Computed values

When Mg substituting for Mo in WC-type MoN (space group P-6m2) (1 in 27) is calculated with r2SCAN (remark: doubtful), the substitution energy is -1.8 eV.
When Hg substituting for In in InGaAlN3 (space group Cc) (1 in 6) is calculated with r2SCAN+D4, the substitution energy is 3.9 eV.
We ran r2SCAN on tin on the copper site in infinite-layer CaCuO$_{2}$ (substituted fraction x = 1/8) (remark: doubtful) and found that its substitution energy is -0.2 eV.
We ran r2SCAN on tellurium on the antimony site (site 2 of 4) in In$_{8}$PAs$_{3}$Sb$_{4}$ (space group Cm) (substituted fraction x = 1/12) (remark: doubtful) and found that its substitution energy is -0.1 eV.
When germanium on the arsenic site (site 1 of 2) in InGa$_{5}$P$_{3}$As$_{3}$ (space group Pmm2) (substituted fraction x = 1/6) is calculated with PET-OMat-S+D3(BJ) (machine-learned potential), the substitution energy is 1.0 eV.
When iodine on the tellurium site (6-fold site) in Bi2Te3-type diindium tritelluride (space group R$\bar{3}$m) (substituted fraction x = 1/21) is calculated with r2SCAN+D3(BJ), the substitution energy is -1.0 eV.
We ran HSE06 on silver on the iridium site in Mg$_{2}$Ir$_{2}$Si (space group C2/m) (substituted fraction x = 1/12) and found that its substitution energy is 2.3 eV.
When phosphorus on the carbon site (site 1 of 2) in Ti$_{2}$CN (space group P$\bar{1}$) (substituted fraction x = 1/6) is calculated with MS-PBEl (remark: doubtful: it includes the strain energy of another functional's geometry), the substitution energy is 1.9 eV.
When silicon on the indium site (site 2 of 3) in In$_{3}$Al$_{2}$PSb$_{4}$ (space group Cm) (substituted fraction x = 1/9) is calculated with SevenNet-l3i5 (machine-learned potential), the substitution energy is 0.8 eV.
We ran HSE06 on carbon on the nitrogen site (site 1 of 3) in InAl$_{5}$N$_{3}$P$_{3}$ (space group P3m1) (substituted fraction x = 1/12) (remark: doubtful) and found that its substitution energy is 1.6 eV.
We ran PBEsol on iridium on the cobalt site in Sc$_{4}$CoAl$_{3}$ (space group P4/mmm) (substituted fraction x = 1/4) and found that its substitution energy is -1.4 eV.
We ran PBEsol on sulfur on the fluorine site (4-fold site) in Tl$_{5}$F$_{3}$Br$_{2}$ (space group C2/m) (substituted fraction x = 1/9) and found that its substitution energy is 3.6 eV.
We ran PET-MAD-S 1.6 (machine-learned potential) on In substituting for Bi in La4GeBiTe2 (space group P2/m) (1 in 4) and found that its substitution energy is 2.6 eV.
When Mo substituting for Pt in CoPt3 (space group Pm-3m) (1 in 24) is calculated with MACE-MPA-0 (machine-learned potential), the substitution energy is -0.5 eV.
When W substituting for Sc (10-fold site) in Sc3Pd2 (space group R-3) (1 in 18) is calculated with r2SCAN, the substitution energy is 2.7 eV.
We ran LDA on bromine on the tellurium site (site 3 of 5) in Sb$_{4}$SeTe$_{5}$ (space group Cm) (substituted fraction x = 1/15) (remark: doubtful: it includes the strain energy of another functional's geometry) and found that its substitution energy is -0.8 eV.